Computed values

Q: What does RPA on r²SCAN's orbitals give for an extra Ag atom in amorphous Si3N4 (charge +1, mean over cells) (remark: not checked against measurements; a learned potential made the glass; a lower path may be missing; the guest binds to a flaw of the glass in some cells; from 1 of 4 cells)?
A: The change from r2SCAN in the barrier to migrate 10 Å from the lowest site is 0.05 eV.